rhombohedral SnPb$_4$Se$_4$Te (space group R3m)
functional: rVV10
formation energy: -0.52 eV per atom